amorphous SiO2 with 4.1 OH per nm², etch step (*O)3SiCl + HCl(g) + H2O(g) → (*O)2SiCl2 + *OH + H2O(g) (HCl breaking the Si-O back bond, with H2O as the proton's relay), at the Si that starts bonded to O at 1.60, O at 1.62, O at 1.64 and Cl at 2.04 Å, whose 1.64 Å bond breaks, 1.45 nm² cell by HSE06-D3(BJ)//r²SCAN+rVV10 with a CCSD(T) cluster correction (remark: r2SCAN+rVV10 missed its lab check on barriers; one patch of a glass that a learned potential made; one site of one small amorphous model; the reference surface relaxed to a lower form; the surface is metastable, as it has a lower form) → activation energy Ea with respect to the adsorbed reactant state 1.30 eV, transition-state energy relative to the separated reactants 0.42 eV, reverse activation energy relative to the adsorbed products 1.93 eV
NH2/NH-terminated β-Si3N4(0001) (6.0 NH2/nm², 6.0 NH/nm²), etch step (*N)2(*NH)Si(OH) + HF(g) → (*N)2(*NH)SiF + H2O(g) (HF replacing OH), cell area 1.50 nm² by HSE06-D3(BJ)//r²SCAN+rVV10 with a ωB97M-V cluster correction (remark: r2SCAN+rVV10 missed its lab check on barriers) → activation energy Ea with respect to the adsorbed reactant state 1.66 eV, transition-state energy relative to the separated reactants 1.01 eV, reverse activation energy relative to the adsorbed products 1.72 eV
hydroxylated monoclinic HfO2(001), with 7.6 bridging OH per nm², etch step *Hf + *OH + HF(g) + H2O(g) → *Hf-F + H2O(g) + H2O(g) (HF turning OH into H2O, with H2O as the proton's relay), 1.06 nm² cell by RPBE//r²SCAN+rVV10 (remark: not checked against measurements; a lower path may exist; the barrier may be largely the molecule's release from another site) → energy barrier from the adsorbed state -0.06 eV, transition-state energy relative to the separated reactants -0.58 eV, reverse activation energy from the adsorbed products 0.31 eV
Si(111):H with one H per top Si, etch step (*Si)SiH3 + HF(g) → *SiH + SiH3F(g) (HF breaking the last Si-Si back bond), 1.15 nm² supercell by r²SCAN+rVV10 (remark: this method missed its lab check on barriers) → energy barrier from the adsorbed state 1.44 eV, transition-state energy relative to the separated reactants 1.28 eV, reverse activation energy from the adsorbed products 2.35 eV
H-terminated Si(001)-(2×1), reaction H* + H* → H2(g) (recombinative desorption) at neighbouring atoms of two dimers in one row (Si-H and Ge-H), 2.36 nm² supercell by RPBE//r²SCAN+rVV10 (remark: r2SCAN+rVV10 missed its lab check on barriers) → activation energy barrier (Ea) 1.76 eV, reverse activation energy from the adsorbed products 0.00 eV, ΔE‡_overall, largest rise from any state to a subsequent one, desorption step included 1.76 eV
hydroxylated MgO(111) at a bridging OH density of 13.1 nm⁻², reaction O-H* + O-Mg(C5H5)* → (O)2Mg* + CpH (later ligand exchange; following O-H* + MgCp2 → O-Mg(C5H5)* + CpH; the grafted Mg is bonded to one O and two OH of the surface), 0.91 nm² supercell by HSE06-D3(BJ)//r²SCAN+rVV10 (remark: r2SCAN+rVV10 missed its lab check on barriers; no saddle was found) → activation energy barrier (Ea) 2.80 eV
otherwise H-terminated Ge(110), reaction Ge2H6(g) → Ge2H5* + H* (dissociative adsorption) at two bonded surface atoms (bare Ge and bare Ge), 1.36 nm² supercell by rev-vdW-DF2//r²SCAN+rVV10 (remark: r2SCAN+rVV10 missed its lab check on barriers) → energy barrier measured from the adsorbed state 0.77 eV, transition-state energy relative to the separated reactants 0.40 eV, reverse reaction barrier 1.82 eV, energetic span δE, max(Ej − Ei) with state j after state i 0.77 eV
amorphous Al2O3 with 7.2 OH per nm², reaction Ru(tmm)(CO)3 → Ru(tmm)(CO)2* + CO (Ru(tmm)(CO)3 = tricarbonyl(trimethylenemethane)ruthenium), 1.11 nm² cell by HSE06-D3(BJ)//r²SCAN+rVV10 (remark: r2SCAN+rVV10 missed its lab check on barriers; a lower path may exist; one patch of a glass that a learned potential made; the slab has a lower form) → reaction barrier from the adsorbed state 1.59 eV, transition-state energy relative to the separated reactants 0.75 eV
clean Cu(111) surface, reaction C6H9* + H2O → hexyne + OH* at a full inhibitor layer of 3-hexyne (bound by hexyne → C6H9* + ½ H2; 2.7 per nm²), surface cell area 1.48 nm² by RPBE//r²SCAN+rVV10 (remark: r2SCAN+rVV10 missed its lab check on layers' densities and losses; a higher saddle may lie on the way) → reaction barrier from the adsorbed state 0.64 eV, transition-state energy relative to the separated reactants 0.82 eV
hydroxylated m-ZrO2(-111) with 4.5 bridging OH/nm², reaction Mo(PhEt)2 → Mo(PhEt)* + PhEt (Mo(PhEt)2 = bis(ethylbenzene)molybdenum), surface cell area 1.33 nm² by rev-vdW-DF2//r²SCAN+rVV10 (remark: r2SCAN+rVV10 missed its lab check on barriers; a higher saddle may lie on the way; a lower path may exist) → reaction barrier from the adsorbed state 1.83 eV, transition-state energy relative to the separated reactants 0.92 eV